DFT results

RuHCl(CO)₃(ads) → RuCl(CO)₃(ads) + H(ads) on RuAl(110) with mixed Al/Ru termination was studied in rev-vdW-DF2, where its Ru–H distance in the transition state, breaking bond equals 2.15 Å, its magnitude of the TS imaginary frequency with the slab atoms held fixed equals 431 1/cm, its net Bader charge of the adsorbate at the transition state equals -2.05 e and its ZPE correction to the forward barrier equals -0.06 eV.